compound	symmetry	case	theory	strain energy Es [meV/atom]	uniaxial stress (tension positive) [GPa]
Li2TaNbO6	R3, rhombohedral	uniaxial [11-20] strain of +1.6%	DFT-PBEsol	1.355	2.972